DFT results

[r2SCAN meta-GGA] ferroelectric NbLiO3(11-20) slab, film 7.8 angstroms in thickness (remark: doubtful: it includes the strain energy of another functional's geometry): surface formation energy = 1.29 J m-2
[DFT (PBE)] Ta2ZrC3(001) slab (Immm), film 19.3 angstroms in thickness: surface formation energy = 3.64 J m-2